4-atom palladium nucleus on the graphene surface, putative global minimum, unreacted with the surface | rev-vdW-DF2 (remark: the same calculation in r2SCAN+rVV10 missed its lab check) | binding energy per atom against isolated adatoms (positive if bound): 0.73 eV | energy to detach one atom as an isolated adatom: 1.59 eV | energy per atom relative to the bulk metal: 1.97 eV | binding energy per atom against free atoms (positive if bound): 2.05 eV | energy to split into adsorbed clusters of 2 and 2 atoms: 1.83 eV
6-atom gold cluster on an unsupported MoS2 monolayer with one out of 16 upper-layer S atoms missing, putative global minimum, unreacted with the surface | r²SCAN+rVV10 (remark: this method missed its lab check; each separated part has a vacancy of its own) | binding energy per atom against isolated adatoms (positive if bound): -0.53 eV | energy to detach one atom as an isolated adatom: -0.93 eV | energy to split into adsorbed clusters of 4 and 2 atoms: -0.16 eV | energy to split into adsorbed clusters of 3 and 3 atoms: -0.42 eV